[DFT (PBEsol)] aluminum vanadate in Cmcm, orthorhombic (remark: doubtful): electron effective mass m* = 2.26 m₀
[BEEF-vdW] B4P3Sb in P3m1, trigonal: V/N = 13.3 Å3/atom
[PET-OMAD-S+D3(BJ) (machine-learned potential)] MgCu2In2S5 in Cm, monoclinic, +3% biaxial strain in the (010) plane: E_strain = 13.07 meV per atom, mean biaxial stress (tension positive) = 3.403 GPa
[DFT (r2SCAN)] Mg2La3In in Cmmm, orthorhombic: electron-phonon coupling strength λ = 0.721, average distance an electron travels between collisions at 300 K = 2.101 nm
[DFT (r2SCAN)] Sr2BiSbO6 in C2/m, monoclinic: V/N = 14.8 Å3/atom
[hybrid DFT (HSE06)] WCoNiSi3 in Pmm2, orthorhombic: calculated E_gap = 0.00 eV
[PET-OMat-S (machine-learned potential)] Ni3Sn4 in C2/m, +1.2% shear strain between [010] and [100]: E_strain = 0.341 meV per atom, σ_shear = 0.498 GPa
[rVV10] Ta2AuAl in P4/mmm, tetragonal: DOS within ~0.2 eV of E_F = 0.542 states/eV per atom, mean Fermi speed = 4.074 10⁵ m/s
[DD-r2SCANH] cesium tetrachlorozincate in I4/mmm, tetragonal: calculated direct band gap = 6.993 eV
[hybrid DFT (HSE06)] SrCaAuP in F-43m, cubic: calculated E_gap = 0.80 eV
[DFT (r2SCAN)] Mg4HgSeTe4 in Imm2, orthorhombic: hole conductivity effective mass (directional harmonic mean) = 0.427 m₀, Γ-point frequency of the computational cell's topmost phonon branch = 284.4 cm^-1
[DFT (r2SCAN)] In5Ga2Sb3As4 in R3m, rhombohedral, -1.2% uniaxial strain along [0001]: strain averaged over the two transverse directions = 0.281 %